{"formula": "pyrochlore scandium pyrosilicate", "xc": "r2SCAN meta-GGA", "mean electron effective mass [m_e]": 1.81}
{"formula": "Cs3NbO4", "sg": "Imm2", "xc": "mBJ", "mean electron effective mass [m_e]": 0.66}
{"formula": "CdI2-type silicon(IV) sulfide", "sg": "#164", "case": "+2.25% shear strain between [0001] and [11-20]", "xc": "vdW-DF2", "remark": "doubtful", "mean electron effective mass [m_e]": 0.41}
{"formula": "CdHg2ZnS4", "sg": "#156", "xc": "HSE03", "mean electron effective mass [m_e]": 0.11}
{"formula": "Ga5P3As2", "sg": "C2", "case": "-3% biaxial strain in the (010) plane", "xc": "DFT-LDA", "remark": "doubtful", "mean electron effective mass [m_e]": 0.29}
{"formula": "C10H2I2O2S2", "sg": "#14", "case": "at 3 GPa", "xc": "r²SCAN+D4", "mean electron effective mass [m_e]": 2.22}
{"formula": "CdPbCl6", "sg": "#148", "xc": "GLLB-SC", "mean electron effective mass [m_e]": 0.62}
{"formula": "LuBiO4", "sg": "#14", "xc": "r2SCAN meta-GGA", "mean electron effective mass [m_e]": 0.33}
{"formula": "KLuO2", "sg": "#194", "xc": "OFR2", "mean electron effective mass [m_e]": 0.40}
{"formula": "SrCaSn2O6", "sg": "#123", "xc": "GGA-PBEsol", "mean electron effective mass [m_e]": 0.21}
{"formula": "silver gallium disulfide", "sg": "#166", "case": "+2.25% shear strain between [11-20] and [1-100]", "xc": "r²SCAN+rVV10", "mean electron effective mass [m_e]": 0.32}
{"formula": "HfGeN2O", "sg": "Cc", "case": "-1.5% biaxial strain in the (001) plane", "xc": "mBJ", "remark": "doubtful", "mean electron effective mass [m_e]": 1.98}
{"formula": "Ga3Al5PAs7", "sg": "#160", "case": "at 1.5 GPa", "xc": "PBEsol+D3", "mean electron effective mass [m_e]": 0.33}
{"formula": "carbon dioxide", "sg": "#60", "case": "at 4.5 GPa", "xc": "r²SCAN+rVV10", "mean electron effective mass [m_e]": 0.86}
{"formula": "silver aluminum ditelluride", "sg": "#33", "xc": "r2SCAN meta-GGA", "mean electron effective mass [m_e]": 0.14}
{"formula": "carbon diselenide", "sg": "#166", "xc": "DFT-LDA", "mean electron effective mass [m_e]": 1.43}
{"formula": "RaAg2SiS4", "sg": "I222", "xc": "HSE06 hybrid DFT", "mean electron effective mass [m_e]": 0.27}
{"formula": "C7H5NO5", "sg": "#2", "case": "+1.5% biaxial strain in the (001) plane, other dimensions held", "xc": "r²SCAN+D3(BJ)", "mean electron effective mass [m_e]": 3.71}
{"formula": "Al2SSe2", "sg": "#109", "case": "at 1 GPa", "xc": "HSE06 hybrid DFT", "mean electron effective mass [m_e]": 0.39}
{"formula": "C6H11F6N2P", "sg": "#14", "xc": "r²SCAN+D3(BJ)", "mean electron effective mass [m_e]": 3.63}
{"formula": "lanthanum lutetium oxide", "sg": "#156", "case": "-1.5% uniaxial strain along [11-20]", "xc": "AM05", "remark": "doubtful", "mean electron effective mass [m_e]": 1.50}
{"formula": "Cs3AuGe4", "sg": "#59", "case": "-1.5% uniaxial strain along [010]", "xc": "LAK", "mean electron effective mass [m_e]": 0.71}
{"formula": "Ba3Sc2Cu2O5S2", "sg": "#139", "case": "-1% biaxial strain in the (110) plane", "xc": "GGA-PBEsol", "mean electron effective mass [m_e]": 0.46}
{"formula": "SrPdO3", "sg": "#194", "case": "on the lattice of BaPdO3", "xc": "BEEF-vdW", "mean electron effective mass [m_e]": 1.23}
{"formula": "C5FeO5", "sg": "#15", "case": "+1.2% biaxial strain in the (100) plane", "xc": "HSE06+D3", "mean electron effective mass [m_e]": 2.80}
{"formula": "Al5PAs3Sb", "sg": "#44", "case": "on the lattice of Ga5PAs3Sb", "xc": "GGA-PBEsol", "remark": "doubtful", "mean electron effective mass [m_e]": 0.34}
{"formula": "C6H14Cl4CoP2", "sg": "P21/c", "xc": "DFT-LDA", "remark": "doubtful", "mean electron effective mass [m_e]": 6.15}
{"formula": "C8H2Cl4O4", "sg": "#12", "case": "at 4.5 GPa", "xc": "r²SCAN+rVV10", "remark": "doubtful", "mean electron effective mass [m_e]": 1.96}
{"formula": "lanthanum yttriate", "sg": "#148", "case": "+0.75% biaxial strain in the (11-20) plane", "xc": "GGA-PBEsol", "mean electron effective mass [m_e]": 0.56}
{"formula": "PbMg5Se4Te2", "sg": "#156", "xc": "DFT-LDA", "mean electron effective mass [m_e]": 0.89}
{"formula": "Ca2BiTaO6", "sg": "#225", "xc": "r2SCAN meta-GGA", "mean electron effective mass [m_e]": 0.62}
{"formula": "C2H6Br5SeTa", "sg": "#36", "case": "-0.8% biaxial strain in the (100) plane", "xc": "r²SCAN+rVV10", "remark": "doubtful", "mean electron effective mass [m_e]": 3.52}